Computed values

Compound  Symmetry  System  Theory  Remark  Result  experiment
rock salt magnesium selenide  -  -  an optimally tuned hybrid (PBE-based, with a spin-orbit correction)  -  min. direct gap minus Eg (optimally tuned hybrid DFT) 0.94 eV  -
Hf2IrPdSnAs(11-20) surface  R3m, No. 160  -  DFT-r2SCAN  -  work function φ 4.20 eV  -
Ti15S28  R32  -  r2SCAN+rVV10  -  volume per atom 19.5 A^3/atom  -
In7AsP6(14-50) surface  R3, No. 146  -  r2SCAN+rVV10  -  surface energy 0.82 J m-2  -
Zr3C2As2  R-3m, No. 166  -  DFT-PBEsol  -  heat of formation -0.78 eV/atom  -
ordered Ta5Te2.5Se6.5  Cmc2_1, No. 36  -  r2SCAN+rVV10  -  heat of formation -0.77 eV/atom  -
Mg6Cu16Si7(331) surface  Fm-3m, No. 225  -  DFT-PBEsol  -  surface energy 1.35 J m-2  -
Cs2Sc5S6  R-3m, No. 166  -  r2SCAN+rVV10  -  magnetization M 0.00 μ_B/atom  -
CoRuPd(0001) surface  R-3m, No. 166  -  DFT-r2SCAN  -  non-dissociative H2O adsorption energy with the r2SCAN functional -0.53 eV  -
orthorhombic lutetium tungstate  -  -  DFT-HSE06  -  magnetization M 0.00 μ_B/atom  -
RbLiHfO3  C2/c, No. 15  -  DFT-HSE06  -  calculated minimum vertical gap between the valence and conduction bands 5.93 eV  -
thallium(I) sulfide (Tl2S)  P6_3/mmc, No. 194  -  r2SCAN+rVV10  -  ρ_calc 8.12 g/cm3; decomposition energy ΔEd (compound minus competing phases) 17 meV per atom; E_coh 3.00 eV/atom  Tl2S (R-3): density 8.39 g/cm³ (298 K), cohesive energy 2.52 eV per atom (heats of formation)
MgWN2  P2_1/m, No. 11  -  DFT-r2SCAN  -  shear modulus μ 144 GPa; elastic modulus 362 GPa  -
Pd11Ag24Te  Cm  dilute Te solute  DFT-r2SCAN  with the Te on Ag  solution energy E_sol of the solute 0.00 eV; enthalpy of solution of the dopant at saturation 0.89 eV; solute misfit volume ΔV 8.3 Å³; Eb (solute–vacancy) 0.76 eV  -
SrLa3MgCoO8  Cm, No. 8  -  r2SCAN+U  -  magnetization M 0.14 μ_B/atom  -
KSc2Hf3B8O2  P-3m1, No. 164  -  DFT-r2SCAN  -  B0 186 GPa  -
PaTaC2(103) surface  Pnma, No. 62  -  DFT-r2SCAN  -  surface energy 2.65 J m-2  -
ScMnCo2  Fm-3m  (110) surface  DFT-r2SCAN  -  work function φ 4.11 eV  -
PdSiSe  Pca21  -  r2SCANh  -  volume per atom 17.7 A^3/atom  -
KAl2PSe2  P-4m2, No. 115  -  DFT-r2SCAN  -  B0 46 GPa  -
CsPrTeBr2(101) surface  Pnma, No. 62  against: GaAs  band alignment (HSE06, as a correction to r2SCAN+rVV10)  4f levels left out  HSE06 conduction band offset relative to GaAs for the most stable surface 0.95 eV; hole barrier height Φh from GaAs (HSE06, most stable facet) 0.30 eV; minimum band offset relative to GaAs (HSE06) 0.30 eV  -
AcCdSbSe(112) surface  Pmmn, No. 59  -  r2SCAN+rVV10  -  VBM depth below vacuum 4.16 eV  -
BaMg20B32  P-6m2  no spin  DFT-r2SCAN  -  volume per atom 12.8 A^3/atom  -
Cd31TcTe24Se8  Cmm2, No. 35  -  r2SCAN+rVV10  -  B0 45 GPa  -